DFT results

According to PBEsol (partly with r2SCAN force constants) + T-matrix and Boltzmann transport, an arsenic dopant on a carbon site in 4H-SiC (4H, hex. C site, net charge +1, excl. free-carrier scattering, orientation avg.) (remark: the same calculation in r2SCAN missed its lab check on dopants that give free carriers; the defect's scattering is probably a little low) has a threshold defect concentration (lowering the lattice thermal conductivity at 300 K by 10%) of 2e+18 cm⁻³ and a threshold defect concentration (lowering the lattice thermal conductivity at 300 K by 50%) of 5.3e+19 cm⁻³.